DFT results

According to DFT (PBEsol), an Al substitutional (Al$_{\mathrm{Co}}$) in hcp cobalt (1 in 36) has a substitution energy of -0.89 eV.
According to DFT (PBEsol), the (11-20) surface plane of Ir$_{3}$Zn [P-6m2] (6.8 Å film) has a work function of 4.74 eV.
According to SOGGA11, a neutral O interstitial (O$_{\mathrm{i}}$) in FeOBr (iron(III) oxybromide) [P2/c] (24-atom cell) has a net spin moment of the cell of 0.000 μB and a largest spin moment on one atom of 3.646 μB.
According to TM, a (001) surface slab of Sc$_{3}$GeS$_{2}$ (about 11 Å thick ({110} on the underlying cubic axes), with Al for the outermost Sc) has a work function of 4.54 eV.